Simulation summary

According to r2SCAN+rVV10, BaAg<sub>2</sub>VSe<sub>3</sub>S (P1) has a net magnetization of 0.061 T and a spin polarization P at the Fermi energy of 68 %. According to DFT-r2SCAN, CsNaPdH<sub>2</sub> (I4mm) has a conduction-band effective mass of 0.40 mₑ. According to DFT-r2SCAN, Na<sub>2</sub>Si<sub>3</sub>O<sub>7</sub> (C2/c) has a mean Bader basin volume V<sub>Bader</sub> of Na of 8.3 Å3, a mean Bader basin volume V<sub>Bader</sub> of Si of 2.7 Å3 and a mean Bader basin volume V<sub>Bader</sub> of O of 13.9 Å3. At the r2SCAN+rVV10 level, K<sub>2</sub>U<sub>2</sub>ZrSe<sub>6</sub> (C2/m) shows a main component V<sub>zz</sub> of the EFG tensor at K of -1.34 ×10²¹ V/m², an electric field gradient asymmetry η at the potassium nucleus of 0.12, a K quadrupolar coupling constant C<sub>Q</sub> (absolute value) of 1.95 MHz and a highest nuclear quadrupole resonance frequency of potassium of 0.978 MHz. According to DFT-r2SCAN, SrMn<sub>2</sub>Si<sub>2</sub> (I4/mmm) has a product of resistivity and electron mean free path along the least favourable axis of 88.7 ×10⁻¹⁶ Ω m². At the DFT-r2SCAN level, KLiBaZnF<sub>6</sub> (F-43m) shows an enthalpy of formation of -3.3 eV per atom. According to DFT-r2SCAN, SrIrZnGa2 (P4/mmm) has a net magnetization of 0.040 T and a spin polarization P at the Fermi energy of -14 %. According to r2SCAN+U, FeGaF5 (Immm) has a conduction-band effective mass of 0.51 mₑ. At the r2SCAN shifted to the HSE06 gap level, Rb<sub>2</sub>SbB<sub>3</sub>O<sub>8</sub> (P2<sub>1</sub>/c) shows a real part of the refractive index for E ∥ c at 589 nm of 1.63, a n<sub>b</sub>(589 nm) of 1.65 and a refractive index n at 589 nm for polarisation normal to (100) of 1.68. At the r2SCAN+U+rVV10 level, FeZrBr<sub>6</sub> (C2/c) shows a m<sub>h</sub>* (∥ a) of 4.1 mₑ, a m<sub>h</sub>* along b of 28 mₑ and a hole mass parallel to the c-axis of 34 mₑ. At the DFT-r2SCAN level, HfPd<sub>6</sub>Zn<sub>5</sub> (Cmmm) shows a mean Bader basin volume V<sub>Bader</sub> of Hf of 12.4 Å3, a mean Bader basin volume V<sub>Bader</sub> of Pd of 17.3 Å3 and a mean Bader basin volume V<sub>Bader</sub> of Zn of 11.8 Å3. At the r2SCAN+rVV10 level, FePd<sub>2</sub>Te<sub>6</sub> (C2/m) shows an average Bader charge of Fe of 0.55 e, an average Bader charge of Pd of -0.16 e and an average Bader charge of Te of -0.04 e.